First-principles data

crystal & symmetry & theory & energy of formation [eV/atom] \\
\hline
tetragonal Hf-Fe-Al compound HfFeAl5 & P4/mmm & r²SCAN & -0.34 \\
tetragonal BaO3 (barium oxide) & P-421m & HSE06 & -1.28 \\